Simulation summary

| formula | symmetry | case | method | remark | result | expt. |
|---|---|---|---|---|---|---|
| SiC | P3m1 | - | DFT (LDA) | - | calculated minimum vertical band gap 2.818 eV | SiC (cubic, F-43m): smallest direct gap 6.0 eV (300 K) |
| rutile SnO₂ | P4₂/mnm | ε_biax = +1.2% in the (001) plane | DFT (PBEsol) | - | calculated bandgap energy 0.78 eV | unstrained SnO2 (P42/mnm): band gap 3.47 eV (298 K) |
| Rb4CoAuC4 | P-3m1 | - | optB88-vdW | - | volume per atom 25.4 A^3/atom | - |
| NiCo₂Ti | P4/mmm | +1.6% equibiaxial strain in (100), other strain components zero | DFT (PBEsol) | - | D(E) averaged from about 0.2 eV below to about 0.2 eV above EF 0.896 states/eV per atom; average Fermi velocity 2.408 10⁵ m/s; degree of spin polarisation around EF -65.65 %; maximum local spin moment 0.969 Bohr magnetons; strain energy Es 7.205 meV per atom; average in-plane normal stress (+ tensile, − compressive) 6.920 GPa | - |
| Si3GeO8 | Pmm2 | - | rigid-ion Morse (force field) | - | volume per atom 8.6 A^3/atom | - |
| CuAu-I AlGaAs₂ | - | ε_biax = +2% in the (001) plane | DFT (PBE) | - | εzz (z normal to the (001) plane) -1.835 % | - |
| HfTiCN | R3m | +1% [11-20] uniaxial strain, lateral dimensions fixed | DFT (PBE) | - | mean NN distance 2.207 Å; d_min(Hf–first shell) 2.255 Å; longest Hf–X distance (X = first-shell neighbor) 2.269 Å | - |
| TiHf₂C₂N | P-3m1 | - | WC | - | calculated bandgap energy 0.00 eV | - |
| Co2FeAl | Fm-3m | +1.5% uniaxial strain along [001] | DFT (PBE) | - | volume per atom 11.7 A^3/atom | - |
| SnZnN₂ | Cm | - | DFT (r2SCAN) | - | calculated density 6.461 g/cm³; mean NN distance 2.044 Å | - |
| SnZrHfO₆ | P3m1 | - | SevenNet-0 (machine-learned potential) | - | volume per atom 11.3 A^3/atom | - |
| AuV₃ | Pm-3n | cell parameters taken from V₃Co | DFT (LDA) | - | D(E) averaged from about 0.2 eV below to about 0.2 eV above EF 1.529 states/eV per atom; maximum local spin moment 0.000 Bohr magnetons | - |
| AlCuIr | Fmmm | cell parameters taken from CoCuAl | DFT (PBE) | - | D(E) averaged from about 0.2 eV below to about 0.2 eV above EF 0.526 states/eV per atom | - |
| Sn₄O₇Te | Pmm2 | - | DFT (PBE) | - | D(E) averaged from about 0.4 eV below to about 0.4 eV above EF 0.140 states/eV per atom | - |
| CuCaF₄ | I4/mcm | - | DFT (PBEsol) | - | maximum local spin moment 0.712 Bohr magnetons | - |
| AlGaO₃ | R3m | - | PET-MAD-S 1.6+D3(BJ) (machine-learned potential) | - | volume per atom 10.1 A^3/atom | - |
| Al₂GaInSe₆ | R3 | - | PW91 | doubtful: the gap is so narrow that the bands may be inverted | harmonic average of the effective mass of holes over crystal directions 0.499 m0 | - |
| TaMnC | I-4m2 | - | DFT (PBEsol) | not the ground state | D(E) averaged from about 0.2 eV below to about 0.2 eV above EF 0.659 states/eV per atom; degree of spin polarisation around EF -23.77 %; maximum local spin moment 2.094 Bohr magnetons | - |
| Al₁₀WNb | P312 | - | DFT (LDA) | doubtful | D(E) averaged from about 0.4 eV below to about 0.4 eV above EF 0.305 states/eV per atom | - |
| HfSn3O8 | Pmmm | - | vdW-DF-C09 | - | electron band mass 0.24 m0 | - |
| Al₂Ga₃As₅ | R3m | - | hybrid DFT (HSE06) | - | calculated bandgap energy 1.76 eV | Al0.40Ga0.60As (alloy, F-43m): band gap 1.92 eV (film, 296 K, band-edge photoluminescence peak energy, composition by AES) |
| Ni₄N | P-43m | ε_biax = -1% in the (001) plane | LAK | - | D(E) averaged from about 0.2 eV below to about 0.2 eV above EF 0.830 states/eV per atom | - |
| MgHg3ZnTe5 | Imm2 | -1.5% biaxial strain in the (100) plane | DFT (PBEsol) | - | strain energy Es 3.236 meV per atom; average in-plane normal stress (+ tensile, − compressive) -1.033 GPa | - |
| cubic Ba2BiTaO6 | Fm-3m | -0.5% biaxial strain in the (110) plane | DFT (PBEsol) | - | strain energy Es 0.636 meV per atom; average in-plane normal stress (+ tensile, − compressive) -1.123 GPa | - |
| Ge4Se3Te | Pm | -2% biaxial strain in the (001) plane | rev-vdW-DF2 | - | volume per atom 23.9 A^3/atom | - |
| Si₂GeO₆ | C2 | +2.25% equibiaxial strain in (001), other strain components zero | DFT (PBE) | - | electron band mass 0.54 m0 | - |
| InGaAlP3 | P3m1 | - | AM05 | - | electron band mass 0.13 m0 | - |
| ScInNb2S4Se4 | - | sheet, +1% biaxial strain in its plane | rVV10 | - | work function Φ 5.61 eV | - |
| AlGa₂P₂Sb | Imm2 | ε_biax = -0.75% in the (001) plane | DFT (PBEsol) | - | longest Ga–X distance (X = first-shell neighbor) 2.574 Å; εzz (z normal to the (001) plane) 0.702 % | - |
| Cd₄SeSTe₂ | Pm | - | DFT (r2SCAN) | - | formation energy from the elements -0.63 eV per atom | - |
| GaInSSe | R3m | [11-20] axis strained uniaxially by +1.5% | r2SCAN+D3(BJ) | doubtful | c lattice constant 24.20 Å | - |
| Pd₅PtFeMn | Pmmm | - | DFT (PBEsol) | - | D(E) averaged from about 0.2 eV below to about 0.2 eV above EF 0.778 states/eV per atom; degree of spin polarisation around EF -11.38 %; maximum local spin moment 3.847 Bohr magnetons | - |